DFT-r2SCAN gives Cl on O's site in amorphous In-Ga-Zn oxide (In:Ga:Zn = 1:3:6) (charge +1, as a chloride ion, with Cl bonded to Ga at 2.38 Å, Zn at 2.46 Å, Zn at 2.56 Å, Zn at 2.64 Å) (remark: a learned potential made the glass) a highest defect-mode frequency in the harmonic, fixed-host approximation of 270 cm-1 and an atoms-in-molecules (AIM) charge on that chlorine atom of -0.66 e.
DFT-r2SCAN gives O_i defect in amorphous Ga-Zn oxide, cation ratio Ga:Zn = 1:2 (charge -2, as an oxide ion, with O bonded to Ga at 1.83 Å, Zn at 1.93 Å, Zn at 1.94 Å) (remark: a learned potential made the glass) a highest defect-mode frequency in the harmonic, fixed-host approximation of 654 cm-1 and an atoms-in-molecules (AIM) charge on that oxygen atom of -1.32 e.